Calculated properties

Ca2AsN3 [Cmc2_1, No. 36] was studied in r2SCAN+D4, where its hole conductivity effective mass (directional harmonic mean) equals 2.648 mₑ.
Within DFT (PBEsol), K2TeO4 [I4/mmm] is found to have a wavenumber of the lowest-lying optical phonon at the Brillouin zone centre (negative if imaginary) of 129.9 cm-1, a mean electronic dielectric constant ε_∞ of 3.607, a long-wavelength index of refraction (isotropic average) of 1.899 and a n_e − n_o of -0.175.
MgZnMo2N4 [P-3m1, No. 164] was studied in PET-OMat-S (machine-learned potential) (remark: without LO-TO splitting), where its highest-frequency Γ mode without LO–TO splitting equals 733 cm-1.
Within HISS+SOC, BaCa4Bi2O2 [Pmm2] is found to have a hole conductivity effective mass (directional harmonic mean) of 0.147 mₑ, an arithmetic mean of the Voigt and Reuss shear moduli of 26.00 GPa, an aggregate Young's modulus Y (VRH) of 66.51 GPa, an ω_max(Γ) of the simulation cell of 445.6 cm-1, an isotropic Poisson ratio (VRH) of 0.279 and a longitudinal sound velocity v_l (polycrystalline) of 4.023 km s⁻¹.
Ba2Y2AsP [Imma, No. 74] was studied in HSE03, where its volume equals 36.6 Å3/atom.
Hf3ScTi4P4 [I4mm, No. 107] was studied in DFT (LDA) (remark: doubtful: it includes the strain energy of another functional's geometry), where its formation energy equals -1.25 eV per atom.
Ti3GaC [Cmcm, No. 63] was studied in DFT (PBEsol), where its Debye characteristic temperature from elastic data equals 622.1 K.
MnNbAl [P6_3/mmc, No. 194] (keeping the TiNbAl lattice) was studied in DFT (r2SCAN), where its net magnetic moment μ equals 0.92 μB per atom.